Calculated properties

| Compound | Space group | Case | Method | Remark | Highest-frequency Γ mode without LO–TO splitting [1/cm] |
|---|---|---|---|---|---|
| trigonal ordered Hg0.25Cd0.75S0.75Te0.25 | P3m1, No. 156 | - | PET-MAD-S 1.6+D3(BJ) (machine-learned potential) | without LO-TO splitting | 286 |
| hexagonal Mo3Ta4 | P6/mmm, No. 191 | - | HSE | without LO-TO splitting | 316 |
| hexagonal Ga2Cd3Sr | P6/mmm, No. 191 | - | GGA-PBEsol | without LO-TO splitting | 184 |
| orthorhombic Pd2Co | Immm, No. 71 | - | GGA-PBEsol | without LO-TO splitting | 228 |
| tetragonal C8H32N4O16P4 | I-4, No. 82 | at 2 GPa | rVV10 | without LO-TO splitting | 3297 |
| trigonal ScLaGeN2O2 | P3m1, No. 156 | - | GGA-PBEsol | without LO-TO splitting | 972 |
| triclinic C14H22Cl2Cu2N4O2 | P-1, No. 2 | at 2 GPa | r²SCAN+D3(BJ) | without LO-TO splitting | 3279 |
| C4H3IN2 | Pnma | - | PET-MAD-S 1.6+D3(BJ) (machine-learned potential) | without LO-TO splitting | 3172 |
| Fe2CrCSn | P4/mmm | - | r²SCAN | doubtful; without LO-TO splitting | 585 |
| orthorhombic InCr2MoB4 | Pmmm, No. 47 | - | GGA-PBEsol | without LO-TO splitting | 877 |
| rhombohedral ordered Hg0.4Zn0.6S | R3m, No. 160 | - | GGA-PBEsol | without LO-TO splitting | 335 |
| orthorhombic WHf3N6 | Cmc21, No. 36 | - | PET-OMAD-S (machine-learned potential) | without LO-TO splitting | 936 |
| tetragonal CdK2SiSe4 | I-42m, No. 121 | - | PET-MAD-S 1.6 (machine-learned potential) | without LO-TO splitting | 423 |
| orthorhombic GeZrF6 | Cmme, No. 67 | - | SevenNet-0+D3(BJ) (machine-learned potential) | without LO-TO splitting | 448 |
| triclinic C16H22O8 | P-1, No. 2 | at 1 GPa | PET-OMat-S+D3(BJ) (machine-learned potential) | without LO-TO splitting | 3093 |
| trigonal Fe2SrBa3O9 | P-3m1, No. 164 | - | r²SCAN | without LO-TO splitting | 751 |